PBEsol on HSE06 geometries run on monoclinic hafnium dioxide, Ba_Hf–Cu_i, charge +1, spin 1, about C1 symmetry, nucleus: Cu with 4 O at 1.90 to 1.93 Å and 2 Hf at 2.55 to 2.56 Å, part of the defect and with the most spin (remark: transition-metal guests' couplings missed their lab check; much of the isotropic part may be the PAW potential's error; the orbital term is left out, and may be large) finished: isotropic ⁶³Cu HFCC = -120 MHz